Compound; Space group; Functional; Bulk modulus [GPa]
GdGe30LiSe8Te24; Cm; r²SCAN+rVV10; 38
Au2Rh3Sc; P-3m1; r²SCAN; 180
Au5Zn; R32; r²SCAN; 148
AlKNaNi2Rh2Si3; P4mm; r²SCAN; 39
Ba2O6TcY; Fm-3m; r²SCAN; 150
Al7Pd16Ti3Zr3; P4/mmm; r²SCAN; 165
Al3C3La; P63mc; r²SCAN; 146
Ba2SrMgTa2O9; P-3m1; r²SCAN; 149
AlFe2Ti; Fm-3m; r²SCAN; 194
AgCuMgSiTe4; I-4; r²SCAN+rVV10; 51
Sb3O4F7; P21/m; r²SCAN+rVV10; 37
Ce4FeCo3Si4; P-42m; r²SCAN; 68
Fe2GaIr4Li; P4/mmm; r²SCAN; 230
Er3Si4Zn4; Immm; r²SCAN; 99
Ge2Os5Ti3; P4/mbm; r²SCAN; 240
AlBaLiTe3; Cmcm; r²SCAN; 26